Computed values

Formula; Space group; System; Method; Remark; Result
InSb; F-43m; in shear on (111) along [11-2], other stresses relaxed; HSE06 on r2SCAN geometries; on a coarse k-mesh that may miss the band edges; band-gap energy at the highest point of the r2SCAN stress–strain curve 0.32 eV
a shorted capacitor of polar (Pca21) ZrO2 (001) between Mo(110) electrodes; -; 8 cation planes thick, bcc Mo strained to fit the film, abrupt single-domain model, polarization counted from cubic fluorite, with 1/2 N added for each outermost cation at its top interface, at the bottom electrode; r2SCAN+rVV10; "this method missed its lab check; includes any change in the interface's bonding"; "Δφ_Bn on switching P from pointing toward the electrode to pointing away from it -0.08 eV; λ_eff -0.007 angstrom"
non-crystalline In–Ga–Zn oxide with [In]:[Ga]:[Zn] = 3:2:1; -; "In atom (bonded to 6 O; 2.96 Å from the defect) at interstitial H (charge -1; as a hydroxyl; nearest metals Zn at 2.2 Å, Zn at 2.4 Å, Zn at 2.5 Å, In at 3.0 Å and In at 3.1 Å)"; HSE06 on r2SCAN geometries; "such values missed their lab check, which had only other elements; a learned potential made the glass; the structure isn't a minimum in HSE06; it may ionize in a larger cell; metals trap two of the electrons, and in HSE06 such forms are almost never as stable as charge +1; the sign means little, as η is near 1"; ¹¹⁵In C_Q 229 MHz
[Ge(OH)6]²⁻(aq) + C4H6O5(aq) ⇌ [Ge(C4H3O5)(OH)3]²⁻(aq) + 3 H2O; -; ligand, in any protonation state: L-malate; LC-ωPBE-D3(BJ)/SMD//B3LYP-D4 with no outer waters; not checked against measurements, and ωB97M-V/SMD's mean absolute error on binding constants is 9.3 log units; decimal logarithm of the equilibrium constant K at 25 °C 27.4
gas-phase oxidative addition Mo(EtCp)2 + Si2H6 → Mo(EtCp)2(SiH3)2; -; -; ωB97X-D3(BJ); -; "298 K reaction entropy at 1 bar -209.1 J/(mol K); ΔZPE_rxn 19.6 kJ/mol"
silicon vacancy (V_Si) near the interface of SiO2 with (110)-oriented Si0.75Ge0.25 coherently strained to silicon; -; d = 6.5 Å from interface 2 into Si0.75Ge0.25, Ge_2Si_2 coordination, Fermi level at the Si0.75Ge0.25 valence-band maximum, Si reference; r²SCAN; "one site in one model; the defect moves or rebonds away from this site; not checked against measurements"; defect formation energy in charge state -3 5.16 eV
the reaction Co(iPr-dad)2(g) + 2 SiH3N(CH3)2(g) → CoSi2(s) + 2 CH3NCH2(g) + 2 CH3CCH(g) + 3 C2H4(g) + 4 HCN(g) + 8 H2(g); -; iPr-dad: 1,4-diisopropyl-1,4-diazabutadiene; optB88-vdW//rev-vdW-DF2; this method missed its lab check, putting depositions too far uphill; "reaction energy from total electronic energies 14.72 eV; free energy of reaction, ΔG_r, at 200 °C and a partial pressure of 1 bar for each gas 1.43 eV; free energy of reaction, ΔG_r, at 300 °C and a partial pressure of 1 bar for each gas -0.90 eV; free energy of reaction, ΔG_r, at 400 °C and a partial pressure of 1 bar for each gas -3.24 eV"
β-Si3N4(0001) slab terminated by 6.0 OH and 6.0 NH per square nanometer of surface; -; "surface N atom (bonded to 2 H and 2 Si; donating 2 H bonds to O; 1.3 Å below the adsorbate-free surface's top heavy atom) beside intact adsorbed BF3, adsorption density 0.67 nm⁻²"; r2SCAN on r2SCAN+rVV10 geometries; "the surface is metastable, as it has a lower form; a bond of the surface opens"; "net Bader charge of the nitrogen atom in the ground state -1.82 e; Bader charge on N in the core-hole state, including the charge of the hole -1.59 e"
vanadium aluminum carbide (V2AlC); P63/mmc; migration of the boron interstitial; RPBE on rescaled r2SCAN geometries; not checked against measurements; "migration energy for three-dimensional diffusion excluding zero-point energy 2.50 eV; migration energy E_m for three-dimensional diffusion including r2SCAN ZPE 2.54 eV"
Pt(111) with adsorbed BH3; -; -; optB88-vdW//rev-vdW-DF2; the same calculation in rev-vdW-DF2 missed its lab check on binding energies; "ΔG of adsorption at 200 °C and a pressure of 10 Pa, harmonic adsorbate model -0.96 eV; ΔG of adsorption at 300 °C and a pressure of 10 Pa, harmonic adsorbate model -0.71 eV; ΔG of adsorption at 400 °C and a pressure of 10 Pa, harmonic adsorbate model -0.47 eV"
transition state in the aqueous cleavage of the Ge-H bond of Ge(SiH3)3-H (a cluster model of SiGe) by acid hydrolysis with H3O⁺; -; "3 further explicit waters, etchant at 1 mol/L, direct path with no adduct; at this point: Ge-O forms, Ge-H breaks and H transfer"; ωB97M-V/SMD//B3LYP-D4; -; "Wiberg bond index of the Ge–H bond to the leaving group 0.36; net atomic charge of the germanium centre from intrinsic atomic orbitals 0.10 e; intrinsic atomic orbital (IAO) charge of the departing hydrogen -0.13 e; bond order (Wiberg) of the nascent Ge–O bond 0.22"
bond-breaking step RhH(PF3)4* → Rh(PF3)4* + hydrogen adatom on rhodium (111) with a preadsorbed PF3 density of 1.9 nm⁻²; -; slab cell with a surface area of 1.57 nm²; rev-vdW-DF2; -; "TS Rh···H distance (bond cleavage) 2.41 angstrom; magnitude of the imaginary vibrational wavenumber at the saddle point, slab kept rigid 386 cm^-1; net adsorbate charge at the transition state from Bader analysis -0.46 e; ZPE correction to E_a,fwd -0.05 eV"